DFT results

With DFT-PBEsol, we obtain for a single W adatom on a single pseudomorphic layer of Mo on Ru(0001) (remark: the same calculation in r2SCAN+rVV10 missed its lab check on metal adatoms; the added element's arrangement is assumed) an adsorption energy from the free atom (negative if bound) of -7.413 eV. With r2SCAN+rVV10, we obtain for an isolated Mo adatom on Cu(100) covered with 0.25 ML of S (remark: this method missed its lab check on metal adatoms; the adatom is metastable, as it's lower once it enters or rearranges the surface; functionals disagree on its spin; the added element's arrangement is assumed) an adsorption energy from the free atom (negative if bound) of -3.484 eV.